Crystal & Symmetry & System & Functional & Remark & Defect–dislocation interaction energy at defect charge q = +1, with attraction counted as positive [eV] \\
\hline
silicon carbide (SiC) & P6_3mc & P_Si at the Si core of the basal-plane 90° Shockley partial dislocation, 4H polytype, Burgers vector 1/3⟨1-100⟩, line along ⟨11-20⟩, glide plane (0001), core structure: glide set, with the single-period reconstruction, one defect per 12.3 Å of line & dielectric-dependent r2SCAN hybrid on r2SCAN geometries & the same calculation in r2SCAN missed its lab check in Si & 0.61 \\